LaCo₃B₄O₁₂ (No. 155) | revTPSS (remark: doubtful: it includes the strain energy of another functional's geometry) | heat of formation -1.95 eV atom⁻¹
ordered W₀.₅Mo₀.₅O₃ (No. 123) | r2SCAN+rVV10 (remark: doubtful: it includes the strain energy of another functional's geometry) | heat of formation -2.16 eV atom⁻¹
ScBiSe₂Te (No. 160) | PBE+D3(BJ) | crystallographic density D_x 6.528 g cm⁻³ | mean distance to the closest neighbouring atom 2.854 Å | unit cell dimension a 4.038 Å | length of lattice vector c 58.31 Å | Bi-site bond length averaged over the 6 nearest neighbours 2.983 Å
K₄HgAs₂ (No. 166) | HSE06@PBE | computed band gap E_g 1.35 eV
ScLiSTe (No. 25) | PBEsol | modulus of rigidity (Hill average) 30.92 GPa | E_Hill 77.93 GPa | Poisson's ratio (Hill) 0.260 | isotropic aggregate V_P 4.857 km s⁻¹ | v_t (polycrystal) 2.765 km s⁻¹ | θ_D from elastic constants 328.0 K
Ba₂SbI (No. 123), +1.6% (001) biaxial strain | PBE (remark: doubtful) | average DOS within approximately ±0.2 eV of the Fermi level 0.136 states/eV per atom
Fe2Co5Cu3 (P3m1), on the lattice of Fe2Co5Pd3 | PBEsol | total magnetic moment per atom 1.31 μ_B/atom
ordered Li₂MgSi₀.₅Ge₀.₅O₄ (No. 6) | PBEsol | crystallographic density D_x 3.024 g cm⁻³ | mean distance to the closest neighbouring atom 1.797 Å | unit cell dimension a 4.942 Å | b-axis length 6.239 Å | length of lattice vector c 5.433 Å | lattice angle β of the conventional cell 90.08 deg
Cd2ZnS3 (C2), -1% biaxial strain in the (001) plane | Stillinger-Weber (force field) | cell volume per atom 22.8 Å3/atom
Cd₂CuO₂Cl₂ (No. 139) | LDA | average DOS within approximately ±0.2 eV of the Fermi level 0.169 states/eV per atom
OsMnO₄ (No. 65) | PET-OMat-S (machine-learned potential) (remark: doubtful: it relaxed to a cell whose proportions differ from the given one's by over 8%) | cell volume per atom 11.5 Å3/atom
ordered Ge₁.₅Si₁.₅N₄ (No. 6), uniaxially strained by -1% along [001] | rev-vdW-DF2 | electron band mass 0.37 mₑ
WCoGe (No. 151) | MACE-MPA-0 (machine-learned potential) | modulus of rigidity (Hill average) 25.87 GPa | E_Hill 74.90 GPa | single-crystal elastic constant C11 268.5 GPa | single-crystal elastic constant C12 239.8 GPa | single-crystal elastic constant C13 193.2 GPa | single-crystal elastic constant C33 362.8 GPa
ordered In₀.₅Ga₀.₅P₀.₇₅Sb₀.₂₅ (No. 38) | MACE-MPA-0 (machine-learned potential) | cell volume per atom 25.9 Å3/atom
MgZnF4 (Cmmm), -0.75% biaxial strain in the (001) plane | HSE06@PBE | computed band gap E_g 7.68 eV
RbMoIn₂F₆ (No. 225) | r2SCAN | cell volume per atom 19.9 Å3/atom
AgPtCrF6 (P31c) | PBE+U | heat of formation -1.89 eV atom⁻¹
Zr5CrSb2 (I4/mcm) | PBE | heat of formation -0.47 eV atom⁻¹
tetragonal perovskite barium titanate, +1.5% (100) biaxial strain | PBEsol | computed direct band gap 2.255 eV [measured: unstrained BaTiO3 (P4mm): smallest direct gap 3.05 eV (298 K, optical absorption)]
LaScTa₂Se₈ (No. 8) | PBE | cell volume per atom 28.5 Å3/atom
FeTi2S2Se2 (C2/m), at 20 GPa | PBEsol | average DOS within approximately ±0.2 eV of the Fermi level 0.414 states/eV per atom
HfZrTi₄N₆ (No. 12) | revPBE | average DOS within approximately ±0.4 eV of the Fermi level 0.405 states/eV per atom
GeHf₂O₆ (No. 5) | PBEsol | crystallographic density D_x 5.812 g cm⁻³ | unit cell dimension a 9.323 Å | b-axis length 6.133 Å | length of lattice vector c 5.511 Å | lattice angle β of the conventional cell 107.6 deg | Hf-site bond length averaged over the 4 nearest neighbours 1.972 Å
HgBr2 (P42/nmc), -1% biaxial strain in the (001) plane | PET-MAD-S 1.6+D3(BJ) (machine-learned potential) (remark: without LO-TO splitting) | top zone-centre optical mode 164 cm^-1